Simulation summary

[r2SCAN+DMFT on the frontier bands at 600 K] MgFeF6 in P42nm, bands: r2scan, kelvin: 600: instantaneous local moment along one axis by DMFT on the frontier bands = 3.99 μB
[r2SCAN+DMFT on the frontier bands at 600 K] MgTi2O4 in I4_1/a, tetragonal, bands: r2scan, kelvin: 600: instantaneous local moment along one axis by DMFT on the frontier bands = 1 μB